Calculated properties

Calculations on Pt at the Fe position in FePTa4 in #124 (substitution level 1/4) with DFT (r2SCAN) yield a density of states within about 0.4 eV of the Fermi level of 0.718 states/eV per atom.
Calculations on Se at the Br position in vacancy-ordered double perovskite Br6K2Ru (substitution level 1/24) with DFT-PBEsol yield a density of states within about 0.4 eV of the Fermi level of 0.468 states/eV per atom, a spin polarisation near the Fermi level of -49.19 %, a net spin moment of the cell of 5 μB and a largest spin moment on one atom of 1.252 μB.
With HSE06+D3(BJ), we obtain for a neutral Se vacancy (site 4 of 4) in HfPt3Se8 in #164 (calculated in a cell of 36 atoms) a density of states within about 0.4 eV of the Fermi level of 0.170 states/eV per atom.
Calculations on Mn at the Mg position in Au2MgY in #194 (substitution level 1/8) with r2SCAN+rVV10 yield a density of states within about 0.4 eV of the Fermi level of 0.504 states/eV per atom, a spin polarisation near the Fermi level of 0.22 %, a net spin moment of the cell of 3.747 μB and a largest spin moment on one atom of 4.333 μB.
Calculations on a neutral Pt antisite on the Ca site in Ca2CuPt3 in #166 (calculated in a cell of 24 atoms) with HSEsol yield a density of states within about 0.4 eV of the Fermi level of 0.311 states/eV per atom.
With hybrid DFT (HSE06), we obtain for Ti8ZnSb2 in C2/m a density of states within about 0.4 eV of the Fermi level of 0.718 states/eV per atom.
With DFT (LDA), we obtain for Nb3VCr2Co2 in I4mm a density of states within about 0.4 eV of the Fermi level of 1.072 states/eV per atom.
With HSE03, we obtain for a neutral Cu-on-Sn antisite (site 2 of 5) in AuCu5Sn5Bi in P1 (24-atom cell) a density of states within about 0.4 eV of the Fermi level of 0.317 states/eV per atom.
Calculations on CuIrPdTi in #216 with optPBE-vdW yield a density of states within about 0.4 eV of the Fermi level of 0.396 states/eV per atom.
With DFT-PBEsol, we obtain for Pb at the Sn position (site 3 of 6) in Ge7SiSn6 in #160 (5.56% Pb substitution) a density of states within about 0.4 eV of the Fermi level of 0.124 states/eV per atom.
With HISS, we obtain for AgAu in #164 (remark: doubtful) a density of states within about 0.4 eV of the Fermi level of 0.282 states/eV per atom.
Calculations on a neutral As antisite on the Se site in As2BiLa4Se in #10 (calculated in a cell of 32 atoms) with DFT (r2SCAN) yield a density of states within about 0.4 eV of the Fermi level of 0.280 states/eV per atom.
With WC, we obtain for Al substituting for Ga in Hf2FeIr2CoGa2 in P-4m2 (25% Al) a density of states within about 0.4 eV of the Fermi level of 0.410 states/eV per atom, a spin polarisation near the Fermi level of 0.22 %, a net spin moment of the cell of 1.532 μB and a largest spin moment on one atom of 0.913 μB.
With DFT-PBEsol, we obtain for AuLa2Mg4Ni in #38 a density of states within about 0.4 eV of the Fermi level of 0.624 states/eV per atom.
Calculations on YZr3C2S2 in P3m1 with hybrid DFT (HSE06) yield a density of states within about 0.4 eV of the Fermi level of 0.251 states/eV per atom.
With hybrid DFT (HSE06), we obtain for Hf at the Zr position (site 2 of 2) in AsAuC2Zr4 in #187 (substitution level 1/16) a density of states within about 0.4 eV of the Fermi level of 0.404 states/eV per atom.
Calculations on ordered Zr0.5Ti0.5Te2 in #10 with optB86b-vdW yield a density of states within about 0.4 eV of the Fermi level of 0.474 states/eV per atom.
Calculations on Pb at the Ca position (4-fold site) in Ca5HSn3 in #69 (substitution level 1/20) with hybrid DFT (HSE06) yield a density of states within about 0.4 eV of the Fermi level of 0.315 states/eV per atom.
Calculations on Co3Ir3Mo2 in #6 with DFT-PBEsol yield a density of states within about 0.4 eV of the Fermi level of 0.829 states/eV per atom, a spin polarisation near the Fermi level of 3.37 % and a largest spin moment on one atom of 0.623 μB.
Calculations on Na substituting for Hf in HfTe3 in P21/m (1 in 8) with hybrid DFT (HSE06) yield a density of states within about 0.4 eV of the Fermi level of 0.269 states/eV per atom.
With DFT (r2SCAN), we obtain for As substituting for P in Mo5B2P in Fmmm (1 in 4) a density of states within about 0.4 eV of the Fermi level of 0.621 states/eV per atom.
With HISS, we obtain for MgPd6Ta in #123 a density of states within about 0.4 eV of the Fermi level of 0.207 states/eV per atom.
Calculations on a neutral Pd antisite on the Mg site (next to 2 Ca, 9 Mg and 1 Pd) in CaMg11Pd in #2 (calculated in a cell of 26 atoms) with hybrid DFT (HSE06) yield a density of states within about 0.4 eV of the Fermi level of 0.413 states/eV per atom.
Calculations on O at the F position in ordered ReO3-type F6FeZr (4.17% O substitution) with DFT-PBEsol yield a density of states within about 0.4 eV of the Fermi level of 0.402 states/eV per atom, a spin polarisation near the Fermi level of -100 %, a net spin moment of the cell of 17 μB and a largest spin moment on one atom of 3.653 μB.
With HSE12, we obtain for Pb at the Ga position in CaGa2Mg in #123 (substitution level 1/16) a density of states within about 0.4 eV of the Fermi level of 0.281 states/eV per atom.
Calculations on Ni substituting for Pt (site 2 of 2) in FePt3 in P4/mmm (1 in 24) with HSE12 yield a density of states within about 0.4 eV of the Fermi level of 0.332 states/eV per atom, a spin polarisation near the Fermi level of -10.25 % and a largest spin moment on one atom of 4.026 μB.
Calculations on Hf3Zr2S6Te4 in P1 with BEEF-vdW yield a density of states within about 0.4 eV of the Fermi level of 0.222 states/eV per atom.
Calculations on Fe4Mo3NbTi4 in #10 with DFT (r2SCAN) yield a density of states within about 0.4 eV of the Fermi level of 0.964 states/eV per atom.
Calculations on a neutral C self-interstitial in C3Hf4O in #65 (calculated in a cell of 32 atoms) with DFT-PBEsol yield a density of states within about 0.4 eV of the Fermi level of 0.220 states/eV per atom.
Calculations on CrRh2Pt in P4/mmm with DFT-PBEsol yield a density of states within about 0.4 eV of the Fermi level of 1.015 states/eV per atom, a spin polarisation near the Fermi level of 42.81 % and a largest spin moment on one atom of 2.050 μB.
Calculations on Y at the U position in LiN2U in #141 (12.5% Y substitution) with optB88-vdW yield a density of states within about 0.4 eV of the Fermi level of 0.789 states/eV per atom, a spin polarisation near the Fermi level of 53.17 %, a net spin moment of the cell of 5 μB and a largest spin moment on one atom of 0.952 μB.
Calculations on a neutral Al antisite on the Sc site in Heusler AlAu2Sc (calculated in a cell of 32 atoms) with hybrid DFT (HSE06) yield a density of states within about 0.4 eV of the Fermi level of 0.335 states/eV per atom.